compound & system & functional & remark & bond distance R(O–Ti) [Å] & O–In(ads) bond length [Å] & H···acceptor distance of the hydrogen bond accepted from O [Å] \\
\hline
anatase TiO$_{2}$(001) hydroxylated to 4.7 terminal OH groups/nm² & surface O atom (bonded to Ti, and to In of the adsorbate; accepting an H bond from O; 0.1 Å below the adsorbate-free surface's top heavy atom) beside the adsorbed product of the step O-H* + InMe3 → O-InMe2* + CH4, surface coverage 0.78 nm⁻² & r2SCAN+rVV10 & the real surface's full reconstruction is left out; the product may have lower forms & 1.74 & 2.22 & 1.55 \\